formula  symmetry  method  remark  result  experiment
Pt2Fe5Pd  Imm2  PBEsol  -  mass per unit volume 12.38 g cm⁻³; mean nearest-neighbour distance 2.587 Å; cell length a 2.653 Å; cell length b 17.09 Å; cell parameter along the c axis 4.591 Å; mean Pt-site bond distance (CN = 12) 2.659 Å  -
monoclinic MnTa2Se4 (manganese tantalum selenide)  C2/m  PBEsol  -  mass per unit volume 9.034 g cm⁻³; mean nearest-neighbour distance 2.578 Å; cell length a 13.82 Å; cell length b 3.462 Å; cell parameter along the c axis 6.266 Å; conventional unit cell angle β 116.0 °  -
orthorhombic Pd-Mn compound Pd2Mn  Pnma  PBEsol  not the ground state  mass per unit volume 10.32 g cm⁻³; mean nearest-neighbour distance 2.622 Å; cell length a 5.371 Å; cell length b 4.005 Å; cell parameter along the c axis 8.011 Å; mean Mn-site bond distance (CN = 12) 2.741 Å  -
tetragonal Nb5Se4 (niobium selenide)  I4/m  r²SCAN  -  mass per unit volume 7.602 g cm⁻³; mean nearest-neighbour distance 2.640 Å; cell length a 9.937 Å; cell parameter along the c axis 3.453 Å; avg. 1NN shell distance (Nb site) 2.839 Å  a = 9.868, c = 3.447 Å (Ti5Te4 type, single crystal, single-crystal X-ray diffraction)
Ta8Ru3Zn  P4/mmm  PBEsol  -  mass per unit volume 15.49 g cm⁻³; mean nearest-neighbour distance 2.737 Å; cell length a 3.201 Å; cell parameter along the c axis 18.99 Å; avg. 1NN shell distance (Ta site) 2.945 Å  -
trigonal SnVS2Se2  P-3m1  rVV10  -  mass per unit volume 4.823 g cm⁻³; mean nearest-neighbour distance 2.580 Å; cell length a 3.621 Å; cell parameter along the c axis 11.88 Å; mean Sn-site bond distance (CN = 6) 2.593 Å  -
HfZrSeTe5  Pm  r2SCAN+D3(BJ)  -  mass per unit volume 7.196 g cm⁻³; mean nearest-neighbour distance 2.792 Å; cell length a 5.817 Å; cell length b 3.914 Å; cell parameter along the c axis 10.11 Å; conventional unit cell angle β 98.29 °  -
monoclinic Mn5Co3B8 (manganese cobalt boride)  Cm  r²SCAN  -  mass per unit volume 6.890 g cm⁻³; mean nearest-neighbour distance 1.966 Å; cell length a 8.032 Å; cell length b 5.928 Å; cell parameter along the c axis 5.446 Å; conventional unit cell angle β 90.35 °  -